HSE06 gives a Cu interstitial defect (Cu_{i}) in cubic La2O3 (remark: this charge state isn't settled) a nearest-neighbor Cu-O distance (charge state -2) of 2.74 Å.